* orthorhombic CdAl2S2O2 (Imma): SCAN (remark: doubtful: it includes the strain energy of another functional's geometry) E_mix (ref. CdAl2O4 and CdAl2S4, both Fd-3m) 214.9 meV atom⁻¹